Simulation summary

We ran r2SCAN on TiCrMnC (space group P4/nmm) and found that its formation enthalpy is -0.47 eV per atom. When magnesium telluride (MgTe) (space group No. 136) is calculated with an optimally tuned hybrid (PBE-based), the optimally tuned short-range exact-exchange fraction is 44.4 % and the spread of the Wannier function used for tuning is 2.81 Å². We ran r2SCAN on the (010) facet of vanadium monoxide (VO) (space group No. 12) and found that its vacuum work function is 2.89 eV. We ran HSE06 on Ag₂SeO₂ (space group No. 198) (spin-unpolarized) and found that its computed E_gap is 1.50 eV. We ran r2SCAN on HoNiPb₅ (space group No. 12) and found that its theoretical density is 11.17 g/cm³, its formation energy ΔE_cp relative to the most competing phases is 39 meV atom⁻¹ and its density of states at the Fermi level is 0.50 per eV per atom. We ran r2SCAN+rVV10 on Ta₂S₅ (space group No. 11) and found that its computed minimum direct band gap is 0.22 eV. We ran r2SCAN on titanium monosulfide (TiS) (space group No. 187) and found that its net magnetic moment μ is 0.00 Bohr magnetons per atom. When CdCl2-type nickel dioxide is calculated with r2SCAN+U, the theoretical density is 4.89 g/cm³. When Ti₁₈TaFeC₂₀ (space group No. 87) is calculated with r2SCAN, the theoretical density is 5.50 g/cm³, the formation energy ΔE_cp relative to the most competing phases is 51 meV atom⁻¹, the cohesive energy of the solid is 7.11 eV per atom and the density of states at the Fermi level is 0.19 per eV per atom. We ran r2SCAN on SrMo₂O₄ (space group No. 123) and found that its maximum local magnetic moment is 0.80 μ_B, its magnetization is 0.00 T and its absolute value of the spin polarization at E_F is 0.00 %. We ran r2SCAN+rVV10 on NbRuWTe₆ (space group No. 4) and found that its volume per atom is 26.3 Å³/atom. We ran r2SCAN on LiMgMn2Ge2 (space group P4mm) and found that its shear modulus G is 35 GPa and its elastic modulus (E) is 86 GPa. We ran r2SCAN+rVV10 on SrSn₂O₅ (space group No. 55) and found that its computed minimum direct band gap is 2.93 eV. We ran HSE06 on strontium iodide (SrI₂) (space group No. 136) and found that its computed minimum direct band gap is 4.82 eV. We ran HSEsol on Cs₂AgNbSe₄ (space group No. 70) and found that its formation enthalpy is -1.07 eV per atom. We ran r2SCAN on YTi4N5 (space group P-1) and found that its volume per atom is 11.0 Å³/atom. We ran r2SCAN+rVV10 on GaNbMoO₇ (space group No. 4) (spin-unpolarized) and found that its formation enthalpy is -2.36 eV per atom. We ran r2SCAN on Co₇Si (space group No. 42) and found that its B_0 is 214 GPa. We ran r2SCAN on the (100) surface of Ca4IrAlSi2 (space group I4/mcm) and found that its surface energy per unit area is 0.94 J/m2. When GaHf2O4 (space group P1) is calculated with r2SCAN, the volume per atom is 12.9 Å³/atom. When ScNbVMn₃ (space group No. 186) is calculated with r2SCAN, the B_0 is 51 GPa. We ran r2SCAN on nickel tellurite (NiTeO₃) (space group No. 62) and found that its net magnetic moment μ is 0.00 Bohr magnetons per atom. When Rb2Pt3TiI6Cl6 (space group P-1) is calculated with r2SCAN, the shear modulus G is 5 GPa and the elastic modulus (E) is 13 GPa. When Cu₃MoO₆ (space group No. 2) is calculated with r2SCAN, the maximum local magnetic moment is 0.67 μ_B, the magnetization is 0.00 T and the ferromagnetic stabilization energy relative to the lowest competing magnetic order is -38 meV per magnetic atom.